Relaxed structures from a DFT study of a Ge vacancy near the interface of SiO2 on Si0.5Ge0.5(001) strained to Si

They can include metastable forms and reference structures, such as a clean host or a free molecule. Learned potentials proposed many of the starting structures, and made any amorphous part.

A periodic cell (Ge43H6O69Si89, charge +1, net moment 1 μB), relaxed in HSE06:
207
Lattice="10.8886 0 0 0 10.8886 0 0.5626 0.159 30.5215" pbc="T T T"
O 2.873 8.094 0.204
O 8.413 2.627 0.289
Si 4.361 4.09 0.614
Si 1.674 7.03 0.588
Si 1.331 1.128 0.655
Si 7.293 1.523 0.765
Si 9.5 3.738 0.828
Si 3.987 9.117 0.837
Si 9.065 9.054 0.761
Si 7.396 7.298 0.911
Si 2.724 5.292 1.796
Ge 0.099 8.187 1.942
Ge 5.724 2.798 2.035
Si 8.361 5.45 1.988
Si 2.867 10.85 2
Ge 0.16 2.57 2.144
Si 8.219 10.766 2.137
Ge 5.531 7.877 2.413
Ge 4.236 1.399 3.36
Si 1.531 4.066 3.385
Si 6.999 4.207 3.429
Ge 9.696 6.793 3.445
Si 1.48 9.551 3.352
Ge 9.601 1.258 3.514
Si 6.861 9.508 3.57
Ge 5.528 5.827 4.502
Si 2.928 2.823 4.766
Si 8.309 2.806 4.845
Ge 0.177 5.4 4.83
Si 8.364 8.237 4.841
Ge 5.552 0.055 4.889
Si 2.771 8.354 4.905
Ge 0.183 10.852 4.932
Si 4.233 4.309 6.046
Ge 1.588 1.447 6.209
Ge 6.975 1.45 6.25
Si 9.663 4.098 6.243
Ge 1.557 6.821 6.212
Ge 6.971 6.875 6.187
Si 9.653 9.549 6.284
Si 4.186 9.599 6.269
Ge 5.592 2.939 7.542
Si 8.298 5.447 7.591
Si 2.908 5.477 7.618
Ge 5.602 8.255 7.643
Si 8.304 10.925 7.649
Si 2.844 0.054 7.657
Ge 0.166 2.785 7.655
Ge 0.165 8.236 7.664
Ge 4.215 1.49 8.961
Si 1.572 4.129 9.022
Si 6.995 4.15 9.039
Ge 9.649 6.808 9.011
Si 6.969 9.604 9.049
Ge 9.652 1.395 9.067
Ge 4.219 6.86 9.057
Si 1.543 9.58 9.055
Ge 5.57 0.096 10.406
Si 2.901 2.81 10.434
Ge 11.051 5.432 10.427
Si 8.312 8.22 10.386
Si 8.31 2.804 10.458
Ge 5.62 5.465 10.464
Si 2.874 8.257 10.457
Ge 11.036 10.888 10.48
Ge 1.587 1.404 11.838
Ge 1.55 6.824 11.839
Si 9.609 9.518 11.813
Si 4.19 9.645 11.826
Ge 6.929 1.453 11.873
Si 4.237 4.121 11.86
Si 9.678 4.114 11.858
Ge 7.022 6.859 11.859
Ge 11.079 2.77 13.241
Si 2.924 5.456 13.244
Ge 10.968 8.156 13.209
Ge 5.598 8.304 13.172
Si 8.23 10.841 13.165
Si 8.357 5.456 13.27
Si 2.883 10.933 13.31
Ge 5.566 2.835 13.37
Ge 9.622 1.285 14.485
Si 1.478 9.488 14.544
Si 1.608 4.108 14.633
Ge 4.283 6.9 14.605
Si 7.035 4.187 14.724
Si 6.926 9.573 14.662
Ge 4.181 1.427 14.825
Ge 9.649 6.812 14.754
Si 8.383 2.69 15.942
Si 10.942 10.75 15.85
Si 2.815 8.205 15.954
Ge 11.139 5.407 16.066
Ge 5.827 5.747 16.098
Si 8.258 8.255 16.073
Si 3.012 3.018 16.217
Ge 5.624 10.907 16.172
O 1.075 0.904 16.586
Si 10.085 3.634 17.224
Si 4.239 4.626 17.334
Si 9.44 9.77 17.348
Si 7.327 1.193 17.399
Si 1.839 6.604 17.367
Si 3.992 9.619 17.364
Si 0.796 2.021 17.727
O 2.286 2.681 17.698
Ge 6.954 7.192 17.779
O 3.082 5.668 17.874
O 8.425 10.957 17.878
H 3.077 10.577 18.041
O 5.039 4.003 18.602
H 9.64 4.054 18.561
O 6.819 2.036 18.694
O 1.111 7.225 18.677
O 10.003 8.968 18.66
Si 5.349 8.562 18.9
O 11.198 1.232 19.05
Si 6.329 3.421 19.373
O 7.558 4.485 19.416
Si 10.649 7.686 19.423
O 9.607 6.434 19.46
Si 8.035 6.029 19.664
O 5.944 9.855 19.732
O 4.788 7.527 20.047
Si 10.928 1.247 20.644
O 5.84 3.114 20.862
O 11.076 8.157 20.905
O 9.348 1.191 21.042
O 0.681 2.618 21.162
Si 5.653 10.41 21.232
O 4.663 0.789 21.284
O 7.779 6.305 21.253
O 0.713 10.786 21.252
O 3.265 2.965 21.521
Si 4.724 2.343 21.733
Si 4.601 7.665 21.656
O 7.054 10.89 21.843
O 1.6 4.969 21.901
Si 10.949 9.44 21.879
O 3.081 7.251 22.003
Si 8.606 0.234 22.133
Si 1.79 3.351 22.066
O 4.953 9.198 22.056
O 9.365 9.697 22.112
O 5.571 6.683 22.486
Si 7.057 6.095 22.695
Si 2.357 6.062 22.82
O 7.008 4.539 23.161
O 5.235 2.518 23.259
O 0.777 9.145 23.285
O 8.734 0.879 23.6
O 1.512 2.819 23.56
O 3.488 5.202 23.596
O 1.385 6.691 23.938
O 7.77 6.932 23.883
Si 6.226 3.474 24.11
H 1.964 3.218 24.308
Si 0.698 8.051 24.465
O 10.07 7.705 24.821
Si 8.088 1.159 25.042
O 7.214 2.518 24.957
Si 3.924 5.07 25.131
O 5.348 4.325 25.178
Si 8.624 7.18 25.232
O 7.18 10.774 25.517
O 2.76 4.148 25.798
O 4.018 6.532 25.792
O 1.415 8.627 25.775
O 8.745 5.772 26.045
O 9.325 1.398 26.057
O 7.983 8.327 26.19
O 5.461 8.74 26.264
Si 6.892 9.489 26.471
H 2.856 10.574 26.505
O 0.794 2.617 26.688
Si 4.546 7.562 26.917
Si 2.167 9.373 26.989
Si 2.077 3.501 27.107
Si 10.188 2.175 27.166
O 9.41 3.562 27.518
Si 9.013 5.139 27.507
O 3.268 8.312 27.584
O 3.178 2.562 27.819
O 5.466 3.908 27.982
O 5.387 6.642 27.966
O 6.914 10.059 27.999
O 1.683 4.715 28.09
O 1.085 9.829 28.117
O 10.238 5.985 28.185
O 10.391 1.11 28.387
O 7.659 5.317 28.373
O 5.235 1.191 28.48
Si 4.591 2.672 28.583
Si 6.065 5.306 28.583
Si 0.634 5.485 29.035
Si 11.003 10.669 29.096
Si 6.211 10.957 29.137
O 9.854 9.684 29.709
O 1.439 6.686 29.765
O 7.31 0.916 29.96
H 7.464 7.29 30.049
H 2.412 2.124 30.102
O 4.365 3.071 30.141
O 10.959 4.433 30.113
O 5.425 9.941 30.146
O 5.739 5.303 30.179
O 0.908 0.207 30.446

A periodic cell (Ge43H6O69Si89), relaxed in HSE06:
207
Lattice="10.8886 0 0 0 10.8886 0 0.5626 0.159 30.5215" pbc="T T T"
O 2.723 8.3 0.012
O 8.439 2.591 0.377
Si 4.47 4.195 0.582
Si 1.717 7.112 0.552
Si 3.898 9.287 0.603
Si 1.353 1.167 0.739
Si 7.291 1.505 0.834
Si 7.475 7.281 0.759
Si 9.107 9.081 0.781
Si 9.45 3.774 0.91
Si 3.159 5.692 1.846
Ge 5.388 7.85 1.862
Ge 0.128 8.157 1.984
Ge 5.694 2.803 2.055
Si 8.267 5.467 2.069
Si 2.826 10.799 2.06
Ge 0.246 2.713 2.167
Si 8.206 10.733 2.185
Ge 4.216 1.369 3.377
Si 1.74 4.245 3.36
Ge 9.653 1.291 3.519
Si 6.812 4.304 3.512
Ge 9.7 6.752 3.47
Si 1.629 9.347 3.464
Si 6.737 9.33 3.453
Si 2.924 2.804 4.794
Si 8.256 2.815 4.839
Ge 0.235 5.388 4.848
Ge 5.228 5.774 4.825
Si 8.268 8.146 4.815
Ge 5.517 10.818 4.849
Si 3.108 7.938 4.869
Ge 0.203 10.749 4.904
Ge 1.558 1.386 6.194
Ge 6.962 1.355 6.205
Si 9.669 4.064 6.227
Si 9.601 9.48 6.245
Si 4.192 4.141 6.255
Ge 1.581 6.789 6.28
Ge 6.926 6.803 6.256
Si 4.16 9.493 6.277
Ge 0.147 2.726 7.65
Ge 5.602 2.773 7.62
Si 8.302 5.388 7.613
Ge 11.022 8.178 7.644
Si 2.83 10.868 7.637
Si 8.293 10.862 7.638
Si 2.844 5.383 7.714
Ge 5.6 8.23 7.695
Ge 4.181 1.381 9.005
Ge 9.632 6.769 9.028
Si 1.501 9.535 9.046
Ge 9.63 1.344 9.064
Si 1.515 4.05 9.087
Si 6.995 4.074 9.052
Ge 4.199 6.806 9.078
Si 6.966 9.568 9.085
Si 8.301 8.172 10.41
Si 2.88 2.737 10.461
Si 8.303 2.747 10.479
Ge 5.609 5.406 10.466
Ge 11.012 5.384 10.461
Si 2.844 8.214 10.455
Ge 11.018 10.842 10.482
Ge 5.549 10.914 10.451
Ge 1.53 6.782 11.847
Si 9.595 9.481 11.826
Ge 1.559 1.348 11.863
Ge 6.908 1.409 11.889
Si 4.219 4.072 11.866
Si 9.649 4.068 11.889
Ge 7.002 6.81 11.87
Si 4.16 9.583 11.851
Si 2.909 5.417 13.248
Ge 10.955 8.12 13.218
Ge 5.575 8.248 13.189
Si 8.214 10.801 13.176
Ge 11.064 2.73 13.259
Si 8.332 5.415 13.292
Si 2.861 10.883 13.33
Ge 5.551 2.8 13.381
Ge 9.599 1.25 14.499
Si 1.589 4.08 14.64
Ge 4.26 6.856 14.621
Si 1.456 9.445 14.565
Si 7.008 4.154 14.745
Si 6.904 9.537 14.667
Ge 4.164 1.394 14.827
Ge 9.63 6.782 14.76
Si 10.927 10.723 15.86
Si 8.364 2.661 15.954
Si 2.799 8.168 15.972
Ge 11.127 5.389 16.073
Ge 5.81 5.721 16.118
Si 8.247 8.234 16.078
Si 3.01 2.999 16.21
Ge 5.611 10.883 16.176
O 1.066 0.879 16.587
Si 10.071 3.615 17.221
Si 4.224 4.602 17.348
Si 7.312 1.168 17.413
Si 1.825 6.576 17.388
Si 3.975 9.599 17.363
Si 9.425 9.751 17.355
Si 0.792 2.013 17.709
O 2.283 2.663 17.694
Ge 6.937 7.182 17.782
O 3.061 5.631 17.901
O 8.408 10.931 17.898
H 3.06 10.553 18.047
O 5.019 3.97 18.619
H 9.642 4.019 18.571
O 6.809 2.014 18.713
O 1.1 7.201 18.702
O 9.991 8.95 18.67
Si 5.332 8.555 18.9
O 11.204 1.246 19.046
Si 6.322 3.405 19.377
O 7.547 4.475 19.415
Si 10.637 7.674 19.437
O 9.595 6.421 19.482
Si 8.017 6.023 19.656
O 5.929 9.851 19.734
O 4.757 7.535 20.055
Si 10.932 1.266 20.632
O 5.844 3.114 20.875
O 11.061 8.167 20.916
O 9.347 1.203 21.007
O 0.682 2.631 21.177
O 7.744 6.313 21.242
Si 5.65 10.413 21.23
O 0.721 10.805 21.231
O 4.66 0.795 21.293
O 3.265 2.981 21.535
Si 4.722 2.349 21.741
Si 4.576 7.679 21.662
O 7.059 10.889 21.83
O 1.593 4.988 21.927
Si 10.962 9.466 21.872
O 3.054 7.28 22.02
Si 8.609 0.263 22.113
Si 1.789 3.369 22.079
O 4.948 9.208 22.064
O 9.384 9.734 22.133
O 5.538 6.687 22.486
Si 7.03 6.115 22.686
Si 2.33 6.096 22.846
O 6.992 4.562 23.163
O 5.234 2.521 23.266
O 0.832 9.196 23.262
O 8.734 0.966 23.552
O 1.52 2.84 23.578
O 3.462 5.257 23.637
O 1.345 6.732 23.95
O 7.743 6.977 23.855
Si 6.212 3.496 24.111
H 1.94 3.269 24.326
Si 0.688 8.119 24.452
O 10.031 7.845 24.733
Si 8.102 1.207 25.007
O 7.215 2.559 24.96
O 5.322 4.338 25.167
Si 3.92 5.121 25.167
Si 8.625 7.245 25.182
O 7.21 10.8 25.441
O 2.73 4.247 25.847
O 4.08 6.579 25.823
O 1.371 8.68 25.785
O 8.847 5.826 25.946
O 9.343 1.43 26.017
O 7.963 8.35 26.176
O 5.457 8.842 26.246
Si 6.908 9.554 26.441
H 2.833 10.632 26.444
O 0.82 2.611 26.657
Si 4.565 7.661 26.923
Si 2.151 9.447 26.974
Si 10.201 2.205 27.133
Si 2.073 3.514 27.127
O 9.444 3.613 27.446
Si 9.071 5.195 27.419
O 3.259 8.386 27.547
O 3.214 2.589 27.785
O 5.388 4.137 27.883
O 6.959 10.184 27.941
O 5.432 6.821 28.016
O 10.288 6.03 28.117
O 1.103 9.928 28.118
O 1.637 4.636 28.187
O 7.684 5.394 28.21
O 5.439 1.464 28.329
O 10.362 1.157 28.367
Si 4.629 2.845 28.514
Si 6.115 5.441 28.533
Si 6.224 0.234 29.036
Si 0.603 5.497 29.069
Si 11.011 10.748 29.111
O 9.9 9.73 29.728
O 1.469 6.656 29.781
H 7.92 7.142 29.838
O 5.186 10.2 29.87
O 7.306 0.919 30.011
O 4.391 3.248 30.066
O 10.791 4.544 30.148
O 5.941 5.338 30.142
H 2.63 2.076 30.232
O 0.891 0.346 30.444

A periodic cell (Ge43H6O69Si89, charge -1, net moment 1 μB), relaxed in HSE06:
207
Lattice="10.8886 0 0 0 10.8886 0 0.5626 0.159 30.5215" pbc="T T T"
O 2.81 8.21 0.083
O 8.404 2.627 0.34
Si 4.407 4.17 0.621
Si 1.74 7.063 0.594
Si 3.984 9.229 0.656
Si 1.37 1.169 0.78
Si 7.285 1.524 0.832
Si 7.499 7.359 0.785
Si 9.16 9.097 0.792
Si 9.446 3.771 0.91
Si 2.993 5.528 1.899
Si 8.281 5.5 2.041
Ge 5.466 7.857 2.002
Ge 0.17 8.175 1.995
Ge 5.696 2.816 2.071
Si 2.86 10.781 2.06
Ge 0.174 2.645 2.198
Si 8.233 10.763 2.176
Ge 4.22 1.372 3.388
Si 1.641 4.155 3.351
Si 6.78 9.393 3.429
Ge 9.619 1.272 3.548
Si 6.82 4.338 3.494
Ge 9.706 6.775 3.466
Si 1.661 9.348 3.475
Si 2.905 2.797 4.792
Si 8.239 2.833 4.842
Ge 0.215 5.383 4.843
Ge 5.192 5.835 4.753
Si 8.276 8.178 4.804
Si 3.139 7.912 4.857
Ge 0.208 10.745 4.906
Ge 5.537 10.83 4.852
Ge 1.559 1.382 6.2
Ge 6.95 1.377 6.216
Si 9.655 4.075 6.232
Si 4.185 4.174 6.215
Ge 6.912 6.816 6.218
Ge 1.58 6.789 6.263
Si 4.168 9.493 6.266
Si 9.606 9.484 6.251
Ge 0.144 2.734 7.643
Ge 5.582 2.803 7.604
Si 8.282 5.406 7.598
Ge 11.026 8.176 7.638
Si 2.836 10.864 7.631
Si 8.293 10.875 7.633
Si 2.84 5.388 7.701
Ge 5.607 8.236 7.685
Ge 4.177 1.394 8.994
Si 6.983 4.088 9.044
Ge 9.625 6.774 9.018
Si 1.504 9.533 9.042
Ge 9.629 1.353 9.061
Si 1.515 4.056 9.08
Ge 4.198 6.813 9.065
Si 6.967 9.576 9.079
Si 8.301 8.18 10.405
Ge 5.546 10.924 10.441
Si 2.877 2.742 10.457
Si 8.297 2.758 10.469
Ge 5.602 5.416 10.463
Ge 11.007 5.389 10.451
Si 2.846 8.216 10.452
Ge 11.018 10.845 10.474
Ge 1.528 6.784 11.84
Si 9.596 9.486 11.823
Si 4.161 9.59 11.844
Ge 1.557 1.351 11.858
Ge 6.908 1.414 11.883
Si 4.215 4.077 11.863
Si 9.646 4.074 11.883
Ge 7 6.817 11.864
Si 2.905 5.42 13.246
Ge 10.956 8.124 13.214
Ge 5.574 8.255 13.185
Si 8.214 10.806 13.174
Ge 11.061 2.733 13.253
Si 8.329 5.42 13.286
Si 2.86 10.887 13.326
Ge 5.549 2.804 13.376
Ge 9.601 1.254 14.499
Si 1.586 4.08 14.639
Ge 4.257 6.862 14.617
Si 1.456 9.449 14.563
Si 7.008 4.156 14.741
Si 6.902 9.541 14.664
Ge 4.162 1.398 14.825
Ge 9.63 6.785 14.756
Si 10.926 10.724 15.86
Si 8.363 2.663 15.953
Si 2.798 8.171 15.972
Ge 11.124 5.389 16.073
Ge 5.807 5.722 16.114
Si 8.244 8.235 16.075
Si 3.006 3 16.209
Ge 5.61 10.886 16.176
O 1.065 0.869 16.605
Si 10.069 3.615 17.222
Si 4.222 4.603 17.344
Si 7.312 1.169 17.41
Si 1.824 6.576 17.384
Si 3.978 9.599 17.366
Si 9.422 9.75 17.351
Si 0.79 2.013 17.715
O 2.281 2.664 17.697
Ge 6.936 7.18 17.781
O 3.06 5.633 17.903
O 8.408 10.933 17.9
H 3.066 10.549 18.06
O 5.016 3.971 18.618
H 9.639 4.018 18.573
O 6.809 2.015 18.714
O 1.099 7.2 18.701
O 9.987 8.95 18.669
Si 5.335 8.552 18.901
O 11.208 1.255 19.062
Si 6.318 3.405 19.375
O 7.542 4.476 19.424
Si 10.634 7.671 19.431
O 9.593 6.418 19.477
Si 8.014 6.025 19.66
O 5.934 9.844 19.74
O 4.762 7.531 20.058
Si 10.932 1.258 20.646
O 5.838 3.108 20.873
O 11.056 8.158 20.913
O 9.346 1.194 21.018
O 0.679 2.616 21.207
Si 5.652 10.405 21.236
O 0.715 10.792 21.24
O 4.662 0.786 21.297
O 7.756 6.313 21.25
O 3.264 2.962 21.545
Si 4.726 2.34 21.746
Si 4.583 7.671 21.665
O 7.058 10.886 21.84
O 1.605 4.973 21.931
Si 10.952 9.45 21.875
O 3.062 7.267 22.021
Si 8.608 0.255 22.125
Si 1.794 3.356 22.099
O 4.949 9.201 22.069
O 9.375 9.721 22.133
O 5.548 6.682 22.488
Si 7.041 6.109 22.695
Si 2.343 6.081 22.85
O 7 4.552 23.157
O 5.244 2.515 23.268
O 0.815 9.172 23.266
O 8.741 0.95 23.564
O 1.534 2.836 23.601
O 3.476 5.246 23.641
O 1.35 6.712 23.945
O 7.747 6.959 23.875
Si 6.222 3.491 24.114
H 1.948 3.269 24.352
Si 0.687 8.092 24.458
O 10.038 7.796 24.751
Si 8.114 1.203 25.023
O 7.228 2.555 24.957
O 5.337 4.337 25.167
Si 3.932 5.118 25.176
Si 8.621 7.228 25.212
O 7.219 10.802 25.459
O 4.092 6.581 25.816
O 1.389 8.656 25.774
O 2.746 4.24 25.852
O 9.36 1.441 26.018
O 8.806 5.821 26
O 7.977 8.36 26.181
O 5.47 8.835 26.25
H 2.857 10.609 26.406
Si 6.915 9.555 26.462
O 0.816 2.646 26.669
Si 4.577 7.655 26.93
Si 2.167 9.438 26.959
Si 10.205 2.219 27.15
Si 2.078 3.534 27.148
O 9.422 3.608 27.468
Si 9.047 5.19 27.477
O 3.268 8.38 27.545
O 3.205 2.596 27.809
O 5.385 4.124 27.896
O 5.44 6.807 28.011
O 6.969 10.173 27.959
O 1.105 9.937 28.071
O 1.65 4.683 28.177
O 10.272 6.022 28.155
O 5.428 1.427 28.291
O 7.669 5.373 28.285
O 10.378 1.165 28.369
Si 4.64 2.816 28.521
Si 6.089 5.429 28.581
Si 6.207 0.217 29.052
Si 0.612 5.513 29.096
Si 11.049 10.758 29.102
O 9.946 9.754 29.735
O 1.455 6.693 29.79
H 7.898 7.228 29.863
O 5.171 10.176 29.867
O 7.275 0.934 30.016
O 4.45 3.172 30.08
O 10.839 4.517 30.161
O 5.845 5.352 30.175
H 2.631 2.185 30.349
O 0.993 0.352 30.384

A periodic cell (Ge43H6O69Si89, charge -2), relaxed in HSE06:
207
Lattice="10.8886 0 0 0 10.8886 0 0.5626 0.159 30.5215" pbc="T T T"
O 2.896 8.117 0.214
H 2.116 2.521 0.342
O 8.339 2.617 0.274
Si 4.5 3.887 0.595
Si 7.644 7.604 0.591
Si 1.826 6.972 0.728
Si 3.941 9.286 0.731
Si 9.337 9.224 0.835
Si 1.36 1.384 0.878
Si 7.216 1.536 0.85
Si 9.244 3.833 0.914
Si 7.932 5.622 1.849
Si 3.076 5.237 1.896
Ge 5.739 8.194 1.953
Ge 0.188 8.117 2.067
Si 2.75 10.829 2.097
Si 8.287 10.856 2.203
Ge 10.853 2.726 2.27
Ge 5.856 2.884 2.278
Ge 5.502 5.82 2.765
Ge 4.232 1.365 3.34
Si 1.594 4.089 3.416
Ge 9.531 6.698 3.375
Si 1.479 9.486 3.536
Si 6.9 9.531 3.542
Ge 9.372 1.501 3.691
Si 2.993 8.032 4.643
Si 2.901 2.713 4.801
Ge 0.114 5.378 4.819
Si 8.283 8.142 4.839
Si 6.09 4.872 4.904
Ge 5.484 10.857 4.896
Ge 10.918 10.879 4.898
Si 7.913 3.058 4.964
Ge 1.566 6.826 6.143
Ge 1.532 1.342 6.223
Si 4.279 4.042 6.191
Ge 6.958 6.693 6.218
Si 4.087 9.431 6.192
Ge 6.897 1.364 6.298
Si 9.603 4.058 6.268
Si 9.597 9.468 6.277
Ge 11.022 2.713 7.639
Si 2.878 5.4 7.555
Ge 0.155 8.138 7.625
Ge 5.545 8.148 7.585
Si 2.829 10.804 7.625
Si 8.267 10.834 7.648
Ge 5.523 2.713 7.727
Si 8.336 5.418 7.687
Si 1.555 4.06 8.999
Ge 4.174 6.773 9.036
Si 1.495 9.497 9.044
Si 6.919 9.49 9.024
Ge 4.121 1.307 9.06
Ge 9.616 1.326 9.059
Si 6.976 4.066 9.059
Ge 9.665 6.78 9.075
Ge 11.055 5.357 10.438
Si 2.839 8.177 10.444
Si 8.277 8.159 10.405
Ge 5.534 10.839 10.441
Si 2.847 2.729 10.45
Si 8.289 2.728 10.473
Ge 5.58 5.388 10.456
Ge 11.004 10.816 10.469
Si 9.574 9.466 11.821
Ge 1.532 1.333 11.854
Ge 6.897 1.363 11.866
Si 4.201 4.046 11.86
Si 9.659 4.047 11.864
Ge 1.538 6.75 11.851
Ge 6.982 6.788 11.86
Si 4.149 9.538 11.856
Ge 10.943 8.094 13.2
Ge 5.565 8.216 13.198
Si 8.203 10.78 13.182
Ge 11.045 2.705 13.261
Si 2.905 5.385 13.258
Si 8.329 5.389 13.267
Si 2.845 10.862 13.315
Ge 5.539 2.76 13.36
Ge 9.588 1.227 14.507
Si 1.577 4.048 14.642
Ge 4.253 6.825 14.629
Si 1.44 9.422 14.553
Si 7.005 4.118 14.721
Ge 9.621 6.756 14.745
Si 6.891 9.511 14.669
Ge 4.151 1.366 14.821
Si 10.916 10.694 15.859
Si 8.348 2.634 15.957
Si 2.783 8.143 15.965
Ge 11.114 5.363 16.07
Ge 5.81 5.68 16.11
Si 8.24 8.204 16.073
Si 2.998 2.969 16.209
Ge 5.598 10.857 16.18
O 1.058 0.832 16.614
Si 10.059 3.589 17.219
Si 4.218 4.572 17.34
Si 9.413 9.72 17.35
Si 7.301 1.139 17.414
Si 1.817 6.547 17.38
Si 3.966 9.56 17.366
Si 0.78 1.988 17.708
O 2.272 2.634 17.701
Ge 6.936 7.143 17.775
O 3.058 5.607 17.899
O 8.399 10.902 17.906
H 3.061 10.502 18.081
O 5.008 3.942 18.622
H 9.64 3.985 18.576
O 6.805 1.985 18.724
O 1.096 7.169 18.704
O 9.982 8.922 18.674
Si 5.333 8.51 18.889
O 11.193 1.239 19.062
Si 6.312 3.379 19.376
O 7.537 4.449 19.433
Si 10.632 7.644 19.431
O 9.592 6.391 19.489
Si 8.01 6 19.664
O 5.922 9.812 19.726
O 4.784 7.489 20.062
Si 10.924 1.236 20.643
O 5.83 3.09 20.875
O 11.059 8.134 20.913
O 9.341 1.167 21.027
O 0.671 2.592 21.213
Si 5.648 10.375 21.219
O 0.716 10.771 21.229
O 4.665 0.762 21.288
O 7.755 6.287 21.258
O 3.255 2.926 21.55
Si 4.722 2.314 21.744
Si 4.593 7.642 21.664
O 7.059 10.837 21.82
O 1.602 4.948 21.921
Si 10.964 9.428 21.872
O 3.071 7.234 22.008
Si 8.602 0.22 22.127
Si 1.787 3.332 22.101
O 4.939 9.178 22.059
O 9.388 9.696 22.145
O 5.56 6.673 22.51
Si 7.05 6.087 22.708
Si 2.345 6.054 22.839
O 6.993 4.529 23.162
O 5.238 2.486 23.265
O 0.85 9.161 23.252
O 8.701 0.912 23.566
O 1.519 2.824 23.604
O 3.47 5.212 23.632
O 1.356 6.693 23.93
O 7.772 6.926 23.887
Si 6.21 3.467 24.115
H 1.893 3.27 24.366
Si 0.717 8.083 24.448
O 10.061 7.806 24.722
Si 8.118 1.197 25.038
O 7.209 2.533 24.961
O 5.318 4.311 25.16
Si 3.938 5.131 25.169
Si 8.659 7.222 25.214
O 7.256 10.802 25.544
O 4.149 6.609 25.753
O 1.429 8.633 25.763
O 2.739 4.339 25.908
O 9.401 1.501 25.956
O 8.87 5.838 26.023
O 8.027 8.353 26.182
O 5.523 8.802 26.293
H 3 10.526 26.304
Si 6.962 9.527 26.518
O 0.86 2.683 26.611
Si 4.62 7.611 26.94
Si 2.253 9.423 26.918
Si 10.247 2.264 27.096
Si 2.116 3.536 27.171
O 9.47 3.64 27.45
Si 9.109 5.221 27.509
O 3.303 8.334 27.545
O 3.273 2.568 27.723
O 5.509 4.007 27.845
O 5.437 6.694 27.998
O 1.22 10.019 28
O 7.018 10.062 28.04
O 5.465 1.276 28.135
O 10.36 6.032 28.174
O 10.414 1.2 28.287
O 1.664 4.577 28.299
O 7.723 5.393 28.312
Si 4.732 2.689 28.419
Si 6.131 5.331 28.578
Si 11.259 10.926 29.049
Si 6.206 0.153 29.065
Si 0.641 5.476 29.181
H 7.887 7.643 29.665
O 10.249 9.966 29.842
O 1.548 6.588 29.913
O 5.132 10.163 29.898
O 7.229 0.924 30.02
O 4.605 2.915 29.996
O 1.368 0.745 30.074
O 10.746 4.548 30.215
O 5.837 5.19 30.151
